{"compound": "Na2LiScSb2", "space_group": "P-4m2", "method": "r2SCAN", "net spin moment [μ_B/atom]": 0.00}
{"compound": "FeCrF6", "space_group": "P42nm", "method": "r2SCAN+rVV10", "average volume per atom [A^3/atom]": 11.9}
{"compound": "V2SiB2", "space_group": "Pmmn", "system": "non-spin-polarized", "method": "PBE", "ΔH_f [eV/atom]": -0.69}
{"compound": "Rb2P2S6", "space_group": "Immm", "method": "r2SCAN+rVV10", "ρ [g/cm³]": 2.65, "formation energy with respect to competing phases [meV per atom]": -62, "cohesive energy (E_coh) [eV/atom]": 3.54}